DFT results

a-InGaZnO4 obtained at a quenching rate of 270 K ps⁻¹, O atom (bonded to 1 In, 1 Ga and 1 Zn; to 1 In, 1 Ga and 2 Zn without the defect; 1.70 Å from the defect) at interstitial H (charge +1; as a hydroxyl; nearest metals Zn at 2.3 Å, In at 2.6 Å, Ga at 2.6 Å, Zn at 2.7 Å and In at 3.0 Å)
functional: r2SCAN
remark: such values missed their lab check; a learned potential made the glass
quadrupole coupling C_Q of ¹⁷O: 3.89 MHz
field-gradient asymmetry η: 0.29